formula	space group	case	theory	result	experiment
AgIn3As2S2	No. 115	-	HSE	calculated widest gap near the Fermi level 0.659 eV; calculated gap between filled and empty levels 0.659 eV	-
K2WO3S	No. 12	-	r²SCAN+rVV10	calculated widest gap near the Fermi level 3.903 eV; calculated gap between filled and empty levels 3.903 eV	-
In2GaP2As	No. 6	-	revM06	calculated widest gap near the Fermi level 2.577 eV; calculated gap between filled and empty levels 2.577 eV	-
Zn4HfSnO8	P2/m	S substituting for O (next to 2 Sn and 2 Zn), 1 in 16	RS-DDH	calculated widest gap near the Fermi level 3.551 eV; calculated gap between filled and empty levels 3.551 eV	-
Ti2Si5C7	R3m	N substituting for C (site 6 of 7), 3.57% N	HSE	calculated widest gap near the Fermi level 1.292 eV; calculated gap between filled and empty levels 0.000 eV; largest spin moment on one atom 0.159 μB	-
GeCu2O4	No. 15	point defect S_{O}, on 1 of 16 sublattice sites	HSE	calculated widest gap near the Fermi level 2.427 eV; calculated gap between filled and empty levels 2.427 eV; net spin moment of the cell 0.000 μB; largest spin moment on one atom 0.762 μB	-
In4Al3P7	R3m	-	r²SCAN-L	calculated widest gap near the Fermi level 1.404 eV; calculated gap between filled and empty levels 1.404 eV	-
h-BaTiO3	-	point defect H_{O} (site 1 of 2), on 1 of 18 sublattice sites	HSE	calculated widest gap near the Fermi level 3.410 eV; calculated gap between filled and empty levels 0.000 eV	undoped BaTiO3 (perovskite, P4mm): band gap 3.3 eV (approximate)